Computed values

r2SCAN predicts that Ti₃InS₆ (R3̄) has a plasma energy of 2.16 eV, a root-mean-square Fermi velocity of 3.35 ×10⁵ m/s, an electrical resistivity times electron MFP of 36.5 ×10⁻¹⁶ Ω m², a lowest free-carrier plasma energy of 0.71 eV, a largest intraband plasma frequency of 2.60 eV and a ρλ product along the best axis of 25.4 ×10⁻¹⁶ Ω m². r2SCAN + SOC gives lithium scandate (I4₁/amd) a magnitude of the valence-band spin splitting of 0.00 meV, a linear spin-splitting coefficient for holes of 0.00 eV Å, a spin splitting of the conduction band of 0.00 meV and a CB spin-splitting coefficient α of 0.00 eV Å. r2SCAN+rVV10 predicts that NpU₃Cs₃S₈ (R3̄m) has a transport spin polarization Pt of 100 %. r2SCAN predicts that Ga₂Cu₃La (P6₃/mmc) has an E_form of -0.35 eV per atom.